Simulation summary

β-Si3N4(0001) surface with 6.0 NH2 and 6.0 NH groups per nm², surface N atom (bonded to 2 Si, and to Si of the adsorbate; 1.3 Å below the adsorbate-free surface's top heavy atom) beside the adsorbed product of the step N-H* + N-SiH(NMe2)2* → (N)2SiH(NMe2)* + HNMe2 (earlier: SiH(NMe2)3 binds at N-H and loses NMe2 as HNMe2), coverage 0.67 per nm² by r2SCAN+rVV10 (remark: the product may have lower forms) → minimum N–Si bond length 1.74 Å, maximum bond distance r_max(N–Si) 1.75 Å, substrate–adsorbate bond distance d(N–Si) 1.78 Å